We ran SOGGA on bismuth-site zirconium (Zr(Bi)) in YBiO3 in C2/c (1 of 8 replaced) (remark: doubtful: it includes the strain energy of another functional's geometry) and found that its substitution energy E_sub is -4.44 eV.
We ran PBEsol+DMFT on antimony-site manganese (Mn(Sb)) (6-fold site) in YSb4Te7 in P-3m1 (1 of 12 replaced) and found that its largest persistent d-electron local moment in the paramagnet is 4.230 μB and its maximum instantaneous local moment of a d shell is 4.285 μB.
When the (100) surface of U2Pt2In in P4/mbm (3.8 Å film) is calculated with r²SCAN (remark: not the ground state), the DOS near EF (about ±0.2 eV) is 1.158 states/eV per atom, the spin polarization near EF is 27.11 % and the highest spin magnetic moment among all atomic sites is 2.723 μB.
When the CoPd4Al5(101) surface in P4/mmm (film thickness 5.8 Å) is calculated with SevenNet-0 (machine-learned potential), the surface energy is 1.68 J/m².
We ran r²SCAN on Mg3Bi2 in R-3c and found that its V/N is 28.8 A^3/atom.
We ran PET-OMAD-S (machine-learned potential) on Pt5Au in P4/mmm and found that its enthalpy of formation is 0.03 eV per atom.
We ran PBEsol+D3(BJ) on Cs2PbSbH in P2_1/m and found that its calculated Eg is 0.17 eV.
We ran HSE06 on AgCuGa2TeSe3 in P1 and found that its bulk elastic modulus is 56 GPa.